First-principles data

Crystal & Symmetry & System & Functional & ¹³C Fermi contact term a [MHz] & Axial component b of the carbon-13 hyperfine tensor (A∥ = a + 2b) [MHz] & N↑ − N↓ in the atom's Voronoi cell [electrons] \\
\hline
cubic carbon (C) & #227 & O–O defect pair (OC–OC), charge +1, spin 1/2, about Cs symmetry, nucleus: C with 4 C at 1.49 to 1.55 Å, 1.49 Å from the atom with the most spin & PBEsol on HSE06 geometries & -15.6 & 1.02 & 0.001 \\
4H-silicon carbide & - & Mo incorporated on the Si sublattice (MoSi), 4H polytype, charge +1, spin 1/2, on the quasi-cubic site of Si, about Cs symmetry, nucleus: C with 4 Si at 1.88 to 1.89 Å, 4.84 Å from the atom with the most spin, mean of 2 alike & DD-PBE0 on HSE06 geometries & 2.44 & 0.51 & 0.004 \\